DFT results

otherwise H-covered Si(001)-2×1, gain peak (mostly the symmetric Si-H stretch of SiH3 bonded to Ge) in the infrared difference spectrum (after less before, reacting groups only, field normal to the surface, 20 cm-1 line width) of the step SiH4(g) → SiH3* + H* (at the two atoms of one dimer (bare Si and bare Ge)), 2.4 nm² cell by r²SCAN+rVV10 (remark: the product may have lower forms) → harmonic frequency 2201 1/cm